First-principles data

HSE06+D3(BJ) run on GaGeSe (space group R-3m), neutral Ga_{Ge}, 24-site supercell finished: calculated largest energy gap near the Fermi level = 0.553 eV, calculated energy of the lowest unoccupied state relative to the highest occupied state = 0.000 eV
r²SCANh run on Bi2Sb4Se3Te6 (space group P3m1) finished: calculated largest energy gap near the Fermi level = 0.537 eV, calculated energy of the lowest unoccupied state relative to the highest occupied state = 0.537 eV
r2SCAN run on Na4UO5 (space group I4/m), Nb substituting for U, 1 in 4 finished: calculated largest energy gap near the Fermi level = 2.384 eV, calculated energy of the lowest unoccupied state relative to the highest occupied state = 0.000 eV
HSE06 run on Zn2Cd3S5 (space group Cm) finished: calculated largest energy gap near the Fermi level = 2.328 eV, calculated energy of the lowest unoccupied state relative to the highest occupied state = 2.328 eV
HSE06 run on trigonal silver fulminate (AgNCO) (space group R-3), As_{C}, 1 in every 6 substituted finished: calculated largest energy gap near the Fermi level = 2.361 eV, calculated energy of the lowest unoccupied state relative to the highest occupied state = 2.361 eV, net magnetic moment of the simulation cell (spin only) = 1 μ_B, largest atomic spin magnetic moment = 0.307 μ_B
DD-RSH-CAM run on NaP2SbS6 (space group P21) finished: calculated largest energy gap near the Fermi level = 3.670 eV, calculated energy of the lowest unoccupied state relative to the highest occupied state = 3.670 eV
HSE06 run on CuF3, neutral V_{F} in a sheet, 32-site supercell finished: calculated largest energy gap near the Fermi level = 1.352 eV
HSE06 run on CuLuO2 (space group P63/mmc), neutral He_{i}, 32-site supercell finished: calculated largest energy gap near the Fermi level = 3.640 eV, calculated energy of the lowest unoccupied state relative to the highest occupied state = 3.640 eV
GW (G0W0 from r²SCAN) run on Zn2SiO4-V (space group Imma), Mn_{Si}, 1 in every 4 substituted (remark: doubtful) finished: calculated largest energy gap near the Fermi level = 2.059 eV [observed: undoped Zn2SiO4 (willemite, R-3): band gap 5.4 eV]
HSE06 run on GeSi5 (space group Amm2), C_{Ge}, 1 in every 12 substituted finished: calculated largest energy gap near the Fermi level = 0.948 eV, calculated energy of the lowest unoccupied state relative to the highest occupied state = 0.948 eV
HSE06 run on stannite-type SnZnCu2S4, Na_{Cu}, 1 in every 8 substituted finished: calculated largest energy gap near the Fermi level = 1.241 eV, calculated energy of the lowest unoccupied state relative to the highest occupied state = 1.241 eV
HSE06 run on beta-GaN, vanadium substitutional on Ga, 1 in every 16 substituted (remark: doubtful) finished: calculated largest energy gap near the Fermi level = 2.106 eV [observed: undoped GaN (zincblende, F-43m): band gap 3.3 eV (0 K, direct)]